Calculated properties

- adsorbate-free Co(0001) surface, ordered monolayer of the thiol C11H24S (R-SH → RS* + ½ H2, R = undecyl), 4.76 molecules per nm², 1 per cell: BEEF-vdW on rev-vdW-DF2 geometries (remark: this kind of calculation missed its lab check; such changes were mostly too negative) ΔWF upon coating -1.64 eV
- gas-phase reaction e + HfOBr → HfBr + O⁺ + 2e: B2GP-PLYP-D3(BJ)//ωB97X-D3(BJ) (remark: not checked against measurements; spin-contaminated) E$_{th}$ (thermochemical, 0 K) 21.37 eV
- amorphous La2O3 on amorphous HfO2, Hf atom (bonded to 6 O at 2.03 to 2.21 Å; 5.7 Å into the amorphous HfO2 from the interface) in a stack: HSE06 ΔSCF (remark: atoms' shifts narrowly missed their lab check; one small model of the interface; the frozen core made Hf's shifts 21% too large in test molecules) ΔBE(Hf 4f) vs. the amorphous HfO$_{2}$ interior mean 0.01 eV
- unsupported 6-cation-layer HfO$_{2}$ (010) slab cleaved from the monoclinic P21/c phase, with 1 × (3 O replaced by 2 N) on each face per 26 Å² cell: r2SCAN on r2SCAN+rVV10 geometries (remark: not checked against measurements) E$_{surf}$ (mean of both faces, relative to the crystal and free NH3 and H2O at 0 K) 5.3 J/m^2, E$_{rel}$ w.r.t. bulk monoclinic P21/c, NH$_{3}$(g) and H$_{2}$O(g) at 0 K 1454.2 meV per cation, reaction energy per 3 O replaced by 2 N in the bare film, consuming NH$_{3}$ and releasing H$_{2}$O (negative if favorable) 6.154 eV, abs(E$_{vac}$(top face) − E$_{vac}$(bottom face)) 0.00 eV
- a-SiOₓ (x = 1.5, Si$_{44}$O$_{66}$ model), reaction Si-Si + HF → Si-F + H-Si of one molecule with one Si-Si bond, at one 2.37 Å bond picked for a low product, with the attacked Si bonded to 3 O and 1 Si, and the leaving Si to 2 O and 2 Si at angles of 99°, 109° and 117° to the bond: PBE0-D3(BJ) on r2SCAN+rVV10 geometries (remark: barely checked against measurements; the glass is a bond-switching model; other bonds change too; probably about 0.2 eV too low, to judge by coupled cluster on molecules) relative TS energy ΔE$_{TS}$ (w.r.t. the gas-phase reactant and guest-free glass) 1.67 eV, barrier height from the molecule's lowest-energy configuration adjacent to the bond 1.86 eV
- a-InGaZnO$_{4}$ model prepared by cooling at 3 K/ps, O atom (bonded to 2 Ga and 1 Zn at 1.84 to 2.05 Å), defect-free, quenched sample 4: r²SCAN (remark: such values missed their lab check; a learned potential made the glass) oxygen-17 quadrupolar coupling C_Q 5.06 MHz, η$_{Q}$ 0.54
- oxidative addition reaction RhCl(CO) + NH$_{3}$ → RhH(NH$_{2}$)Cl(CO) in the gas phase: r2SCAN-D4//ωB97X-D3(BJ) (remark: the same calculation in ωB97M-V missed its lab check on activation energies) Δ‡H at 298 K (singlet PES, referenced to separated reactants) -11.4 kJ mol⁻¹
- C11b WSi2(110) / about 10 Å of melt-quenched TiN / C11b WSi2(110) junction, the lowest in energy of 3 small samples, listed from the bottom up, close-packed rows parallel: PBEsol + SOC + Landauer transport (remark: the same calculation in r2SCAN missed its lab check on sharp joins of pure metals; a learned potential made the glass; sensitive to the cell, as the crystal has few channels) area-specific resistance 13.6 fΩ m², 1 − T̄ (T̄ = mean electron transmission probability) 64.2 %, areal Landauer conductance 0.04708 ×10¹⁵ S/m²
- model native oxide of Mo: a-MoO$_{3}$, 4.1 OH nm⁻², reaction MoO2Br2 → MoO2Br* + Br*, 1.46 nm² cell: ωB97M-V//r2SCAN+rVV10 (remark: r2SCAN+rVV10 missed its lab check on barriers; from a constrained structure, not a true saddle; one patch of a glass that a learned potential made) barrier height measured from the adsorbed state 0.49 eV, transition-state energy referenced to the reactants at infinite separation -0.22 eV
- gas-phase reaction Mo(EtCp)2H2 + NH3 → Mo(EtCp)H2(NH2) + EtCpH: transition-state theory on CCSD(T)//PBE0-D3(BJ) (remark: not checked against measurements; the saddle lies below the separated products; the barrier from the reactants' complex may be much higher) log10(k$_{obs}$/s⁻¹) under pseudo-first-order conditions, 100 Pa co-reactant, 200 °C -20.9, log10(k$_{obs}$/s⁻¹) under pseudo-first-order conditions, 100 Pa co-reactant, 300 °C -16.9, log10(k$_{obs}$/s⁻¹) under pseudo-first-order conditions, 100 Pa co-reactant, 400 °C -14.0
- AlRu (Pm$\bar{3}$m, no. 221), (3 2 $\bar{1}$) facet, unreconstructed, vicinal to (110): RPBE on rescaled PBEsol geometries (remark: not checked against measurements) E$_{surf}$ 2.3 J/m^2
- H/4H-SiC(0001) (one H on every first-layer Si), reaction Si-H* + HfCl4 → Si-HfCl3* + HCl, 0.98 nm² cell: r2SCAN+rVV10 (remark: on the hexagonally stacked one of this polytype's two terraces) H–Cl separation at the saddle point for the bond that forms 1.34 Å, Hf–Si separation at the saddle point for the bond that forms 3.11 Å, d$_{TS}$(Si–H) of the bond cleaved in the reaction 2.34 Å, lower bound on the magnitude of the imaginary vibrational frequency at the transition state 78 cm-1
- the gas-phase ion-pair formation e⁻ + GeI4 → GeI3⁺ + I⁻ + e⁻: CCSD(T)//ωB97X-D3(BJ) (remark: not checked against measurements) E$_{th}$ (thermochemical, 0 K) 6.87 eV
- second intermediate in the aqueous cleavage of the Si-O bond of Si(OSiH3)2(OH)-OSiH3 (a cluster model of SiO2) by NH2OH (by its O), 3 further explicit waters, etchant at 1 mol/L, associative path; at this point: adduct: B3LYP-D4/C-PCM Si–O_LG distance (LG: leaving group) 1.885 Å
- N-decorated O vacancy near the interface of amorphous HfO$_{2}$ on amorphous InGa$_{3}$Zn$_{2}$O$_{8}$, 0.1 Å into the amorphous HfO2 from interface 2: HSE (remark: one site in one model; the defect moves or rebonds away from this site; a lower structure may be missing; not checked against measurements) binding energy of N relative to a free N atom (positive if bound), Fermi level at the CBM of amorphous InGa$_{3}$Zn$_{2}$O$_{8}$ 3.68 eV
- gas-phase reaction Rh(allyl)(C2H4)2 + NH3 → Rh(NH2)(C2H4)2 + propene: ωB97M(2)//PBE0-D3(BJ) (remark: not checked against measurements; the saddle lies below the separated products; the barrier from the reactants' complex may be much higher) ΔH‡ (298 K), one step, relative to separated reactants 96.1 kJ mol⁻¹